DFT results

## bare Cu(100), surface Cu atom (bonded to 8 Cu, and to C of the adsorbate; 0.1 Å above the adsorbate-free surface's top heavy atom; one of 4 alike) beside intact adsorbed Mo(CO)6, coverage 0.99 per nm²
r²SCAN+rVV10 results
remark: at best metastable, as a reacted form is lower
minimum bond distance r_min(Cu–Cu): 2.52 angstrom
max. Cu-Cu bond distance: 2.56 angstrom
surface–adsorbate Cu–C bond length: 2.03 angstrom